crystal, symmetry, system, functional, remark, result
NaIn2I3, Immm, -, DFT (PBEsol), -, directionally averaged hole effective mass (harmonic mean) 0.403 m0; G_VRH 6.39 GPa; VRH-averaged elastic modulus E 17.14 GPa; ν_H 0.340; polycrystalline longitudinal elastic wave velocity v_l 2.373 km s⁻¹
Al2Se5, #12, -, r2SCAN meta-GGA, -, directionally averaged hole effective mass (harmonic mean) 0.849 m0
Y2SrBaO5, #8, -, HLE17, doubtful, directionally averaged hole effective mass (harmonic mean) 1.719 m0
Li3BrI2, #44, -, DFT (PBEsol), doubtful, directionally averaged hole effective mass (harmonic mean) 1.160 m0
Ba4LiB3N6, #229, -, HSE06 hybrid DFT, -, directionally averaged hole effective mass (harmonic mean) 0.834 m0
InSiS3, #12, -, r2SCAN+D3(BJ), doubtful, directionally averaged hole effective mass (harmonic mean) 1.025 m0
Zn3TeS2, #36, -, DFT-LDA, -, directionally averaged hole effective mass (harmonic mean) 0.431 m0
Zn4CdS3Se2, #119, -, r2SCAN meta-GGA, -, directionally averaged hole effective mass (harmonic mean) 0.389 m0
Ca2PtO4, Pbam, -, r2SCAN+rVV10, doubtful, directionally averaged hole effective mass (harmonic mean) 2.083 m0
AlInB6N6P2, C2, -, r2SCAN+D3(BJ), doubtful, directionally averaged hole effective mass (harmonic mean) 2.277 m0
Sn4SSe7, Cm, -, r2SCAN+D3(BJ), doubtful, directionally averaged hole effective mass (harmonic mean) 0.945 m0
Sn5SrTe6, #12, -, r2SCAN+rVV10, -, directionally averaged hole effective mass (harmonic mean) 0.102 m0
InGaS2Se, Cm, -, r2SCAN meta-GGA, -, directionally averaged hole effective mass (harmonic mean) 0.898 m0
HfZrTi2S8, C2/m, "sheet, 1 layer", TASK, -, directionally averaged hole effective mass (harmonic mean) 0.241 m0
magnesium iodide (MgI2), #166, "ultrathin sheet, 1L", r2SCAN+rVV10, -, directionally averaged hole effective mass (harmonic mean) 0.612 m0
Zn2HgSe3, P1, -, rev-vdW-DF2, -, directionally averaged hole effective mass (harmonic mean) 0.521 m0
Ca3MgF8, Pm-3m, -, HLE16, -, directionally averaged hole effective mass (harmonic mean) 2.557 m0
InMg2AsN4, #31, -, r2SCAN meta-GGA, doubtful, directionally averaged hole effective mass (harmonic mean) 1.500 m0
Sc2Se3, R-3m, -, r2SCAN+D3(BJ), -, directionally averaged hole effective mass (harmonic mean) 0.726 m0
BiYO4, #15, -, DFT (PBEsol), -, directionally averaged hole effective mass (harmonic mean) 2.775 m0; G_VRH 58.86 GPa; VRH-averaged elastic modulus E 154.3 GPa; ν_H 0.311; polycrystalline longitudinal elastic wave velocity v_l 5.289 km s⁻¹
SbP3S6, #26, -, rev-vdW-DF2, -, directionally averaged hole effective mass (harmonic mean) 1.476 m0
NiCl2, P63mc, "sheet, 1 layer", MS2, -, directionally averaged hole effective mass (harmonic mean) 0.831 m0; maximum spin magnetic moment on a single atom 1.597 Bohr magnetons
InGeI3, #63, -, r2SCAN meta-GGA, -, directionally averaged hole effective mass (harmonic mean) 0.752 m0
ZrSSe, #10, -, r2SCAN+D3(BJ), -, directionally averaged hole effective mass (harmonic mean) 0.644 m0